Computed values

According to MEAM (force field), orthorhombic FeCoNi$_{2}$ [#25] ((001) in-plane biaxial strain of -1%) has a mean atomic volume of 11.2 A^3/atom.